DFT results

We ran PBE0-D3(BJ)/SMD//B3LYP-D4 on the aqueous cleavage of the Si-O bond of Si(OH)2-O in the ring Si(OH)2O(SiH2O)3 (a cluster model of SiO2) by F⁻ with NH4⁺ (3 additional explicit water molecules, 1 M preassociated etchant, associative pathway) (remark: this method missed its lab check) and found that its largest free energy barrier at 25 °C measured from the reactants or any preceding minimum is 60.7 kJ/mol and its log₁₀(k_TST/s⁻¹) per bond (25 °C, [preassociated etchant] = 1 M) is 2.2.
We ran ωB97M-V/SMD//B3LYP-D4 on W–O bond cleavage in WO2(OH)-OWO2OH (a cluster model of WO3) by HF in aqueous solution (pathway with the entering group first bound to the metal, at 1 M etchant with 4 more explicit waters) (remark: this method missed its lab check; the metal has fewer neighbors than in many solids, so may react far more easily than its film; the metal may hold too few waters; ωB97M-V's barriers on metals are below measured ones; forms with a further bridge, which can be much lower, were left out) and found that its largest free energy barrier at 25 °C measured from the reactants or any preceding minimum is 56.6 kJ/mol and its log10(k_Eyring/s⁻¹) per bond at 25 °C with 1 mol/L etchant is 2.9.